[transition-state theory on rev-vdW-DF2//r2SCAN+rVV10 (no better than guessing on published processes)] amorphous WO3 with 4.1 OH per nm² (a model of tungsten's native oxide) versus amorphous HfO2 with 6.7 OH per nm², initial uptake of MoO2Cl2 after the inhibitor acetylacetone (enol) (100 Pa; a full layer wherever it stays), precursor at 10 Pa (remark: this method missed its lab check on sticking probabilities; first steps on ideal surfaces, not a film's selectivity; one patch of a glass that a learned potential made; the limits are for a further step that takes 1 s or no time; this approach missed its lab check on selectivity; uptake on HfO2 is rough; uptake on oxidised W is rough): lower limit of log10 of the uptake rate on oxidized W over that on HfO2 at 250 °C = 5.8, log10(rox-W/r_HfO2) upper bound (250 °C) = 8.0